- ordered MgSe0.5Te0.5 [R-3m], +0.5% [1-100] uniaxial strain: r²SCAN lowest optical phonon at the zone centre (negative if imaginary) 76.07 cm⁻¹, mean lattice thermal conductivity at 300 K 2.417 W/(m K), lattice thermal conductivity across the c axis at 300 K 2.288 W/(m K), lattice thermal conductivity along the c axis at 300 K 2.675 W/(m K), mean lattice thermal conductivity at 300 K with a single isotope of each element 2.444 W/(m K)